Simulation summary

[r²SCAN+D3(BJ)] Hf3 S1 Se3 Te2 [P3m1]: E_f = -1.41 eV atom⁻¹
[vdW-DF] Al2 Cu2 Nb2 Ni1 Pt1 [P4̄m2]: E_f = -0.35 eV atom⁻¹
[r2SCAN] MgScPt₄Ga₂ intermetallic [Amm2]: E_f = -0.92 eV atom⁻¹
[r²SCAN+rVV10] IrNi₄ intermetallic [I4/mmm] (remark: doubtful): E_f = 0.06 eV atom⁻¹
[MACE-MPA-0 (machine-learned potential)] Y3Co2Sn3 [C2/m]: E_f = -0.52 eV atom⁻¹
[PBEsol] TiPdGe [Pnma]: E_f = -0.79 eV atom⁻¹
[PBEsol] Ca3Fe2O6 [R-3c]: E_f = -2.32 eV atom⁻¹
[r²SCAN+rVV10+SOC] C10H10F6BrN2P [C2/m]: E_f = -0.73 eV atom⁻¹
[MACE-MPA-0 (machine-learned potential)] strontium hafnium selenide (SrHfSe₃) [I4/mcm]: E_f = -1.53 eV atom⁻¹
[r2SCAN] Ca₂MgTe₃ (calcium magnesium telluride) [Immm]: E_f = -1.58 eV atom⁻¹
[r2SCAN] F5 In2 O1 W1 [I4mm]: E_f = -2.18 eV atom⁻¹
[LDA] SrZnIn [C2/m] (remark: doubtful: it includes the strain energy of another functional's geometry): E_f = -0.39 eV atom⁻¹
[PBEsol] Ag₈CuIn₃ intermetallic [P3m1]: E_f = 0.08 eV atom⁻¹
[PET-OMat-S (machine-learned potential)] Co1 Ge2 Ni7 Si2 [Pm]: E_f = -0.41 eV atom⁻¹
[SevenNet-0 (machine-learned potential)] Ag₅SnSb (silver tin antimonide) [P4/mmm] (remark: doubtful: it relaxed to a cell whose proportions differ from the given one's by over 8%): E_f = 0.00 eV atom⁻¹
[HSE06] BaFeCoP2 [C2] (remark: doubtful: it includes the strain energy of another functional's geometry): E_f = -0.53 eV atom⁻¹
[rev-vdW-DF2] Sc₄TiCd₅ intermetallic [P4/mmm] (remark: doubtful: it includes the strain energy of another functional's geometry): E_f = -0.23 eV atom⁻¹
[HSE06] AgSc₄AlSe₈ (silver scandium aluminum selenide) [P4̄2m] (remark: doubtful: it includes the strain energy of another functional's geometry): E_f = -1.37 eV atom⁻¹
[PET-OMat-S (machine-learned potential)] Ti3Ag2Al [P4/mmm]: E_f = -0.10 eV atom⁻¹
[MACE-MPA-0 (machine-learned potential)] Li2ZnSnS4 [P-42c]: E_f = -0.91 eV atom⁻¹
[RPA@r²SCAN] NbNi2Si3 [R3m]: E_f = -0.27 eV atom⁻¹
[PET-OMat-S (machine-learned potential)] Ru₄CuPt₃Al₈ intermetallic [I4/mmm]: E_f = -0.81 eV atom⁻¹
[PBEsol] Hf₂Ta₃As₄ (hafnium tantalum arsenide) [Cm]: E_f = -0.58 eV atom⁻¹
[SevenNet-0 (machine-learned potential)] Cd4 O1 Te3 [P3m1]: E_f = -0.47 eV atom⁻¹
[r2SCAN] Na₂ZnSnTe₄ (sodium zinc tin telluride) [I4̄]: E_f = -0.65 eV atom⁻¹
[SCAN+rVV10] Ta₅NbC₃ (tantalum niobium carbide) [P31m]: E_f = -0.63 eV atom⁻¹
[PBEsol] KZnInCl₆ (potassium zinc indium chloride) [P312]: E_f = -1.39 eV atom⁻¹
[PBEsol] Al2 As1 S6 Sb1 Se2 [P1]: E_f = -0.38 eV atom⁻¹
[RPA@r²SCAN] TaIr7 [Fm-3m]: E_f = -0.34 eV atom⁻¹
[HSE06] Ta₃Mn₂Ag intermetallic [P4/mmm]: E_f = 0.47 eV atom⁻¹
[r²SCAN+rVV10] TiMnIrCu intermetallic [P4₂/mmc] (remark: doubtful): E_f = -0.46 eV atom⁻¹
[r2SCAN] antiperovskite Ti₃AlC: E_f = -0.70 eV atom⁻¹